First-principles data

According to GGA-PBE, IrAl [Pm-3m, #221] (lattice fixed to that of CoAl) has an elastic constant C44 of 246.1 GPa.

According to EAM (force field), Ti3Mo3Co7 [R3m, #160] (-1.5% (11-20) biaxial strain) has an energy relative to the unstrained cell of 5.568 meV/atom and a mean in-plane stress, positive in tension of -4.430 GPa.